First-principles data

Within r²SCAN ΔSCF on HSE06 geometries, a Hf atom (bonded to 6 O at 1.98 to 2.28 Å; 3.4 Å from the defect's centre; 3.6 Å into the amorphous HfO2 from the SiO2/HfO2 interface nearest the channel's lower face) at an O vacancy (charge +2; 4.8 Å into the amorphous HfO2 from the SiO2/HfO2 interface nearest the channel's upper face) in a stack of HfO₂/SiO₂ on a (110)-oriented silicon substrate (remark: atoms' shifts narrowly missed their lab check; one small model of the interface; includes a wider rearrangement of the stack; a final state kept from drawing electrons into an empty level; the frozen core made Hf's shifts 21% too large in test molecules) is found to have a core-level shift (CLS) of Hf 4f from its mean binding energy inside the pristine (defect-free) amorphous HfO₂ of 0.84 eV. Within PBEsol ΔSCF on HSE06 geometries, a Hf atom (bonded to 5 O at 1.96 to 2.40 Å; 1.8 Å from the defect's centre; 1.3 Å into the monoclinic HfO2 from the interface) at an O vacancy (charge -2; 2.5 Å into the monoclinic HfO2 from the interface) in a stack of monoclinic HfO2(001) on amorphous SiO2 (remark: atoms' shifts narrowly missed their lab check; one small model of the interface; the frozen core made Hf's shifts 21% too large in test molecules) is found to have a Hf 4f core-level shift (CLS) referenced to the mean binding energy within the m-HfO₂ in the absence of the defect of -2.24 eV, an initial-state part of the Hf 4f XPS chemical shift, measured from the mean line position within the monoclinic HfO₂ with the defect absent of -1.61 eV and a core-hole screening contribution to the Hf 4f binding energy shift, referenced to the average over interior sites of defect-free m-HfO₂ of -0.63 eV. Within PBEsol ΔSCF on HSE06 geometries, a Hf atom (bonded to 5 O at 1.89 to 2.17 Å; 3.2 Å from the defect's centre; 2.2 Å into the amorphous HfO2 from the interface) at an O vacancy with 2 La in place of 2 Hf beside it (charge +2; 1.5 Å into the amorphous HfO2 from the interface) in a stack of a-HfO₂/a-In₂O₃ stack (remark: atoms' shifts narrowly missed their lab check; one small model of the interface; includes a wider rearrangement of the stack; the frozen core made Hf's shifts 21% too large in test molecules) is found to have a Hf 4f BE shift vs. the same atom without the defect of -0.06 eV, an initial-state contribution to the Hf 4f core-level shift relative to the same atom without the defect of -0.08 eV and a final-state term of ΔEB(Hf 4f) relative to the same atom in the defect-free model of 0.02 eV. Within r²SCAN ΔSCF on HSE06 geometries, a Hf atom (bonded to 5 O at 1.96 to 2.07 Å; 2.3 Å from the defect's centre; 2.1 Å into the amorphous HfO2 from the interface) at an O vacancy with added 2 H (charge +4; at the interface) in a stack of amorphous HfO2 on amorphous In3GaZn2O8 (remark: atoms' shifts narrowly missed their lab check; one small model of the interface; includes a wider rearrangement of the stack; the passivant doesn't stay bonded at the defect; the frozen core made Hf's shifts 21% too large in test molecules) is found to have a core-level shift (CLS) of Hf 4f from its mean binding energy inside the pristine (defect-free) amorphous HfO₂ of 0.95 eV.